Within DFT (PBEsol), Zr_Ti in Pb2TiNbO6 [P4/mmm, no. 123] (site fraction 1/4) is found to have a substitution energy of -0.24 eV.
Within GAM, Au_Cu (next to 5 In and 9 Ni) in Ni5Cu3In4 [P3m1, no. 156] (site fraction 1/9) (remark: doubtful: it includes the strain energy of another functional's geometry) is found to have a substitution energy of 0.29 eV.
Within MACE-MPA-0 (machine-learned potential), Ga_Zn (site 3 of 3) in CaZn11 [I41/amd, no. 141] (site fraction 1/22) is found to have a substitution energy of 0.04 eV.
Cd_Ag in Au3Ag2Bi3 [P63/mcm, no. 193] (site fraction 1/8) was studied in DFT (PBEsol), where its substitution energy equals -0.21 eV.
Within DFT (PBEsol), Ni_V (site 2 of 2) in V4AuC2S [P-6m2, no. 187] (site fraction 1/16) is found to have a substitution energy of 1.72 eV.
Si substituting for Ga (site 1 of 3) in InGa5P4As2 [C222] (1 in 10) was studied in hybrid DFT (HSE06) (remark: doubtful: it includes the strain energy of another functional's geometry), where its substitution energy equals 1.83 eV.
Se_O in cristobalite-type GeO2 [P41212, no. 92] (site fraction 1/16) was studied in DFT (PBEsol), where its substitution energy equals 2.78 eV.
Within DFT (r2SCAN), Hg substituting for Ga in InGa2AlP4 [P-42m] (1 in 8) (remark: doubtful) is found to have a substitution energy of 2.08 eV.
Zn_Mn in Mn2IrN [P-6m2, no. 187] (site fraction 1/18) was studied in SevenNet-l3i5 (machine-learned potential), where its substitution energy equals 0.72 eV.
Within hybrid DFT (HSE06), Be_Pt in LT-TiPtGe (site fraction 1/8) (remark: doubtful: it includes the strain energy of another functional's geometry) is found to have a substitution energy of 4.22 eV.
Within hybrid DFT (HSE06), Ag_Co (14-fold site) in RuCo2Ni2Al5 [Cm, no. 8] (site fraction 1/6) (remark: doubtful) is found to have a substitution energy of 1.52 eV.
Br_S (site 3 of 4) in Hf3NbS8 [P-3m1, no. 164] (site fraction 1/24) was studied in DFT (r2SCAN) (remark: doubtful: it includes the strain energy of another functional's geometry), where its substitution energy equals 0.42 eV.
Within SevenNet-l3i5 (machine-learned potential), F_O in LaTiO3 [R-3c, no. 167] (site fraction 1/18) is found to have a substitution energy of 0.74 eV.
Within MACE-MPA-0 (machine-learned potential), Bi_S (next to 4 Cd) in CdHgS2 [P3m1, no. 156] (site fraction 1/16) is found to have a substitution energy of 2.09 eV.
Within DFT (r2SCAN), In_Pb in PbS2 [Pa-3, no. 205] (site fraction 1/16) is found to have a substitution energy of 0.40 eV.
Hf_Nb in Nb2MoZn [P4/mmm, no. 123] (site fraction 1/16) was studied in r2SCAN+SOC (remark: doubtful: it includes the strain energy of another functional's geometry), where its substitution energy equals -0.32 eV.
Sc_Mg (site 2 of 2) in MgBiO3 [R3, no. 146] (site fraction 1/8) was studied in SCAN (remark: doubtful: it includes the strain energy of another functional's geometry), where its substitution energy equals -2.68 eV.
Within hybrid DFT (HSE06), B_C (next to 4 Hf and 2 Zr) in Hf2Zr3C5 [C2/m, no. 12] (site fraction 1/15) is found to have a substitution energy of 1.40 eV.
Fe_Co in CaCo2BP [I4mm, no. 107] (site fraction 1/10) was studied in DFT (PBEsol), where its substitution energy equals 0.06 eV.
Within rev-vdW-DF2, Ga_Zn in Nb6WZn [I4/mmm, no. 139] (site fraction 1/4) (remark: doubtful: it includes the strain energy of another functional's geometry) is found to have a substitution energy of -0.57 eV.
Within DFT (r2SCAN), Ir_In (6-fold site) in Ni2In3 [P-3m1, no. 164] (site fraction 1/18) (remark: doubtful) is found to have a substitution energy of 1.51 eV.
Within DFT (PBEsol), a vanadium-for-Ti substitution (site 1 of 2) in hexagonal BaTiO3 (site fraction 1/6) (remark: doubtful: the cell's symmetry or starting geometry may have kept it from a lower structure) is found to have a substitution energy of 2.30 eV.
Within optB86b-vdW, C substituting for Se in chalcopyrite AgAlSe2 [I-42d] (1 in 16) (remark: doubtful: it includes the strain energy of another functional's geometry) is found to have a substitution energy of 4.12 eV.
In substituting for Pd in Pd2Sn3 [P63/mmc] (1 in 12) was studied in hybrid DFT (HSE06) (remark: doubtful), where its substitution energy equals 1.88 eV.
As substituting for N (2-fold site) in CaN6 [Fddd] (1 in 36) was studied in vdW-DF-cx (remark: doubtful: it includes the strain energy of another functional's geometry), where its substitution energy equals 3.29 eV.
Within MACE-MPA-0 (machine-learned potential), S_O (next to 2 Ru) in Ba3ZrRu2O9 [P63/mmc, no. 194] (site fraction 1/18) is found to have a substitution energy of 2.38 eV.
Within r2SCAN+rVV10, Pb_Y in Y2Sc3In3N8 [C2/m, no. 12] (site fraction 1/4) is found to have a substitution energy of 6.76 eV.
Ir substituting for Ru (next to 6 Sc and 2 Sn) in Sc2Ru3Sn [P-3m1] (1 in 18) was studied in DFT (r2SCAN), where its substitution energy equals -0.97 eV.
Within PET-OMat-S (machine-learned potential), As_S in HfS2 [I41/amd, no. 141] (site fraction 1/16) is found to have a substitution energy of 2.72 eV.
Within PET-OMat-S+D3(BJ) (machine-learned potential), Te_Se (site 2 of 3) in HfSe3 [P21/m, no. 11] (site fraction 1/24) is found to have a substitution energy of 0.42 eV.
C_N (next to 2 In and 4 Sc) in YSc2In3N6 [Pmmm, no. 47] (site fraction 1/12) was studied in DFT (PBEsol), where its substitution energy equals 3.60 eV.
Zr substituting for La in LaNi4Si [Cmmm] (1 in 6) was studied in BEEF-vdW (remark: doubtful: it includes the strain energy of another functional's geometry), where its substitution energy equals 0.20 eV.